Calculated properties

r2SCAN+rVV10 run on rocksalt-structured AlN with 4.17% of its cation sites taken by Be and 4.17% by Ge, relaxed lattice parameters and positions (zero stress), one Al44Be2Ge2N48 SQS, no configurational averaging finished: effective CN of Al = 6.0, average length of bonds to Al = 2.016 angstrom, effective CN of Ge = 5.9, average length of bonds to Ge = 1.999 angstrom, effective CN of Be = 3.4, average length of bonds to Be = 1.815 angstrom
RPBE-D3//r2SCAN+rVV10 run on Ta(NMe2)5 adsorbed on aminated monoclinic HfO2(001), with 3.8 bridging NH2 and 3.8 bridging OH per nm², adsorbed without dissociation, 0.95/nm² (remark: not checked against measurements; the surface is metastable, as it has a lower form) finished: adsorbate binding energy E_b (more negative = stronger binding) = -1.16 eV
HSE06 run on cubic carbon in Fd-3m, Mg–S defect pair (MgC–SC), charge -1, spin 1/2, about Cs symmetry, nucleus: C with 4 C at 1.47 to 1.57 Å, 2.89 Å from the atom with the most spin, mean of 2 alike (remark: this charge is never the stable one; probably depends on the cell's size) finished: isotropic HFCC for ¹³C = 31.6 MHz, b(¹³C) (where A∥ = a + 2b) = 0.58 MHz, ∫(ρ↑ − ρ↓) dV over the atom's Voronoi cell = 0.007 electrons, site-projected net spin of s character (PAW sphere) = 0.004 electrons
RPBE//r2SCAN+rVV10 run on initially clean InP(110) with 8.2 adsorbed HCl molecules per nm², removal of one surface atom as PCl3(g), 1.47 nm² supercell (remark: not checked against measurements; a rebuilt layer, which a real surface needn't reach; an upper bound) finished: energy of removal at the most favourable site found, using surface ligands where any are needed = 2.83 eV
r2SCAN run on a-InGaZnO (In:Ga:Zn = 2:1:3), Zn atom (bonded to 4 O; 3.82 Å from the defect) (the lower in shift of 2 such) at interstitial H (charge +1; as a hydroxyl; nearest metals Ga at 2.4 Å, In at 2.5 Å, Zn at 2.6 Å, Zn at 2.7 Å and In at 3.2 Å) (remark: not checked against measurements; a learned potential made the glass; includes a lasting rearrangement of the glass; without the cell's charged background, about 0.2 eV higher per unit of positive charge; with the core hole its sign may differ) finished: Zn 1s XPS binding energy shift (initial-state approximation) referenced to the mean of all Zn sites in the defect-free film = -0.26 eV, Zn 1s binding energy shift in the initial-state approximation, relative to the same atom without the defect = 0.00 eV
a mean-field microkinetic model on r2SCAN+rVV10//rev-vdW-DF2 (worse than guessing on published processes) run on thermal (plasma-free) ALD of Mo on Mo(110), Mo(C6H6)2 + H2O chemistry, doses: 10 Pa for 2 s then 100 Pa for 10 s, with 5 s purges (remark: this model missed its lab check; the model has no sink for the precursor's carbon, so any that stays limits growth; saturation is unsure, as dense layers rebuild the surface; self-limited growth, with solid MoC favoured) finished: net areal density of Mo atoms added per cycle at 300 °C = 0.27 atoms/nm²
PBEsol ΔSCF on r2SCAN geometries run on zinc-blende ZnSe in F-43m, vacancy–H defect pair (V_Se–H_i), charge +1, atom: Zn with 1 H at 1.78 Å and 3 Se at 2.45 to 2.55 Å, 1.8 Å from the defect (remark: such values missed their lab check, which had only other elements) finished: Zn 2p core-level shift relative to the perfect crystal = 0.45 eV
harmonic transition-state theory on optB88-vdW//rev-vdW-DF2 run on reaction chd* → cyclo[CH2CHCHCHCHCH]* + H* on Si/Ti-terminated C54-TiSi2(131) (axes a < b < c), chd: 1,3-cyclohexadiene (remark: the same calculation in rev-vdW-DF2 missed its lab check on barriers) finished: log10 of the forward rate constant in s⁻¹ at 200 °C = 7.5, log10 of the forward rate constant in s⁻¹ at 300 °C = 8.4, log10 of the forward rate constant in s⁻¹ at 400 °C = 9.0, log10 of the reverse reaction rate per site in s⁻¹ at unit coverages and 300 °C = 9.3, log10 of the reactive sticking coefficient at 300 °C = 0.0